Simulation summary

| Compound | System | Theory | Remark | Result |
|---|---|---|---|---|
| amorphous Ga2O3 | Ga atom (bonded to 5 O; 3.48 Å from the defect) at interstitial H (charge -1; as a hydroxyl; nearest metals Ga at 2.3 Å, Ga at 2.5 Å, Ga at 2.7 Å, Ga at 2.8 Å and Ga at 3.0 Å) | DFT (r2SCAN) | such values missed their lab check; a learned potential made the glass; metals trap two of the electrons; includes a lasting rearrangement of the glass | quadrupole coupling C_Q of ⁷¹Ga -12.1 MHz; field-gradient asymmetry η 0.29 |
| amorphous Ga-Zn mixed oxide with a molar Ga-to-Zn ratio of 1:1 | Ga atom (bonded to 4 O; 3.08 Å from the defect) at an O vacancy holding two H (charge 0; as two H on metals; the missing O was bonded to 2 Ga and 1 Zn; nearest metals Ga at 1.7 Å, Ga at 2.9 Å, Ga at 3.1 Å, Zn at 3.6 Å and Ga at 3.7 Å) | DFT (r2SCAN) | such values missed their lab check; a learned potential made the glass; includes a lasting rearrangement of the glass | quadrupole coupling C_Q of ⁷¹Ga -15.5 MHz; field-gradient asymmetry η 0.83 |
| low-density amorphous structure of InGaZnO4 at 5.24 grams per cubic centimetre | Ga atom (neighbours O at 1.81, 1.81, 1.86 and 1.88 Å; nearest metal Zn at 2.79 Å; 2.4 Å from the defect) at interstitial H (charge +1; as a hydroxyl; nearest metals Ga at 2.4 Å, In at 2.6 Å, Zn at 2.7 Å, Ga at 2.9 Å and Zn at 3.4 Å) | HSE06 on r2SCAN geometries | such values missed their lab check; a learned potential made the glass | quadrupole coupling C_Q of ⁷¹Ga 10.5 MHz; field-gradient asymmetry η 0.85 |
| amorphous In-Ga oxide (In:Ga = 1:2) | Ga atom (neighbours O at 1.79, 1.86, 1.87 and 1.91 Å; nearest metal Ga at 3.20 Å; 2.1 Å from the defect) at an O vacancy (charge +2; the missing O was bonded to 3 Ga; nearest metals Ga at 1.9 Å, Ga at 2.1 Å, Ga at 2.4 Å, Ga at 3.1 Å and In at 3.3 Å) | LAK on r2SCAN geometries | such values missed their lab check; a learned potential made the glass | quadrupole coupling C_Q of ⁷¹Ga -15.4 MHz; field-gradient asymmetry η 0.32 |
| amorphous In-Ga mixed oxide with a molar In-to-Ga ratio of 1:5 | Ga atom (bonded to 5 O; 2.52 Å from the defect) at interstitial H (charge +1; as a hydroxyl; nearest metals Ga at 2.3 Å, Ga at 2.5 Å, In at 2.5 Å, Ga at 2.6 Å and Ga at 3.0 Å) | DFT (r2SCAN) | such values missed their lab check; a learned potential made the glass; the sign means little, as η is near 1 | quadrupole coupling C_Q of ⁷¹Ga 15.2 MHz; field-gradient asymmetry η 0.97 |
| amorphous Ga-Zn oxide (Ga:Zn = 1:2) | Ga atom (with a share of the trapped electrons; neighbours O at 1.87, 1.91 and 1.93 Å; nearest metal Zn at 2.51 Å; 1.66 Å from the defect) at an O vacancy (charge 0; the missing O was bonded to 1 Ga and 3 Zn; nearest metals Zn at 1.4 Å, Ga at 1.7 Å, Zn at 1.9 Å, Zn at 2.4 Å and Zn at 3.4 Å) | HSE06 on r2SCAN geometries | such values missed their lab check; a learned potential made the glass | quadrupole coupling C_Q of ⁷¹Ga -16.3 MHz; field-gradient asymmetry η 0.51 |
| amorphous multicomponent oxide with In, Ga and Zn cations in a mole ratio of 1:4:1 | Ga atom (bonded to 4 O; 1.93 Å from the defect) at an O vacancy (charge +2; the missing O was bonded to 1 In, 2 Ga and 1 Zn; nearest metals Ga at 1.9 Å, Zn at 2.2 Å, In at 2.3 Å, Ga at 2.4 Å and Ga at 3.5 Å) | DFT (r2SCAN) | such values missed their lab check; a learned potential made the glass; includes a lasting rearrangement of the glass | quadrupole coupling C_Q of ⁷¹Ga -16.5 MHz; field-gradient asymmetry η 0.29 |
| amorphous Ga-Zn mixed oxide with a molar Ga-to-Zn ratio of 5:1 | Ga atom (bonded to 4 O at 1.82 to 1.89 Å), pristine structure from quench run 3 | LAK on r2SCAN geometries | such values missed their lab check; a learned potential made the glass | quadrupole coupling C_Q of ⁷¹Ga -16.6 MHz |
| amorphous multicomponent oxide with In, Ga and Zn cations in a mole ratio of 1:2:1 | Ga atom (bonded to 4 O at 1.83 to 1.88 Å), pristine structure from quench run 5 | LAK on r2SCAN geometries | such values missed their lab check; a learned potential made the glass | quadrupole coupling C_Q of ⁷¹Ga 17.3 MHz |
| amorphous Ga-Zn mixed oxide with a molar Ga-to-Zn ratio of 1:5 | Ga atom (bonded to 4 O; 3.88 Å from the defect) at interstitial H (charge -1; as a hydroxyl; nearest metals Zn at 2.5 Å, Zn at 2.5 Å, Zn at 3.3 Å, Zn at 3.4 Å and Zn at 3.6 Å) | HSE06 on r2SCAN geometries | such values missed their lab check; a learned potential made the glass; it may ionize in a larger cell; metals trap two of the electrons, and in HSE06 such forms are almost never as stable as charge +1; the sign means little, as η is near 1 | quadrupole coupling C_Q of ⁷¹Ga -13.3 MHz |
| amorphous In-Ga-Zn oxide (In:Ga:Zn = 2:3:1) | Ga atom (with a share of the trapped electrons; neighbours O at 1.82, 1.87 and 1.99 Å; nearest metal In at 2.71 Å; 1.54 Å from the defect) at an O vacancy (charge 0; the missing O was bonded to 2 In and 1 Ga; nearest metals Ga at 1.5 Å, In at 1.7 Å, In at 2.5 Å, Ga at 2.8 Å and Zn at 3.1 Å) | HSE06 on r2SCAN geometries | such values missed their lab check; a learned potential made the glass | quadrupole coupling C_Q of ⁷¹Ga 22.6 MHz; field-gradient asymmetry η 0.10 |
| amorphous In-Ga-Zn oxide (In:Ga:Zn = 3:2:1) | Ga atom (bonded to 4 O; to 5 O without the defect; 3.92 Å from the defect) at an O vacancy with one H 6.8 Å away (charge +1; as H on metal; the missing O was bonded to 2 In, 1 Ga and 1 Zn; the metals nearest to the vacant site are Zn at 1.9 Å, In at 1.9 Å, Ga at 2.3 Å, In at 2.5 Å and In at 3.4 Å) | LAK on r2SCAN geometries | such values missed their lab check; a learned potential made the glass; includes a lasting rearrangement of the glass | quadrupole coupling C_Q of ⁷¹Ga -10.6 MHz |
| amorphous In-Ga mixed oxide with a molar In-to-Ga ratio of 1:1 | Ga atom (with a share of the trapped electrons; neighbours O at 1.89, 1.89, 2.02 and 2.16 Å; nearest metal In at 2.72 Å; 1.71 Å from the defect) at an O vacancy holding one H (charge -1; as H on metal; the missing O was bonded to 1 In and 3 Ga; nearest metals In at 1.5 Å, Ga at 1.7 Å, Ga at 2.1 Å, Ga at 2.7 Å and Ga at 3.0 Å) | DFT (r2SCAN) | such values missed their lab check; a learned potential made the glass; metals trap two of the electrons, and in HSE06 such forms are almost never as stable as charge +1; includes a lasting rearrangement of the glass | quadrupole coupling C_Q of ⁷¹Ga -17.7 MHz; field-gradient asymmetry η 0.69 |
| amorphous Ga-Zn oxide (Ga:Zn = 2:1) | Ga atom (bonded to 5 O; to 4 O without the defect; 3.29 Å from the defect) at an O vacancy (charge +2; the missing O was bonded to 2 Ga and 1 Zn; nearest metals Ga at 1.9 Å, Ga at 2.0 Å, Zn at 2.0 Å, Zn at 3.2 Å and Ga at 3.3 Å) | DFT (r2SCAN) | such values missed their lab check; a learned potential made the glass; includes a lasting rearrangement of the glass | quadrupole coupling C_Q of ⁷¹Ga -10.9 MHz; field-gradient asymmetry η 0.80 |
| amorphous multicomponent oxide with In, Ga and Zn cations in a mole ratio of 4:1:1 | Ga atom (bonded to 4 O; 3.73 Å from the defect) at an O vacancy holding one H (charge +1; as H on metal; the missing O was bonded to 2 In and 1 Ga; nearest metals Ga at 1.7 Å, In at 2.4 Å, In at 2.6 Å, In at 3.3 Å and In at 3.6 Å) | HSE06 on r2SCAN geometries | such values missed their lab check; a learned potential made the glass | quadrupole coupling C_Q of ⁷¹Ga 11.4 MHz |
| amorphous In-Ga mixed oxide with a molar In-to-Ga ratio of 2:1 | Ga atom (bonded to 4 O; to 5 O without the defect; 2.26 Å from the defect) at interstitial H (charge -1; as a hydroxyl; nearest metals Ga at 2.3 Å, In at 2.4 Å, In at 2.5 Å, In at 2.7 Å and In at 2.8 Å) | DFT (r2SCAN) | such values missed their lab check; a learned potential made the glass; it may ionize in a larger cell; metals trap two of the electrons, and in HSE06 such forms are almost never as stable as charge +1 | quadrupole coupling C_Q of ⁷¹Ga 9.3 MHz; field-gradient asymmetry η 0.71 |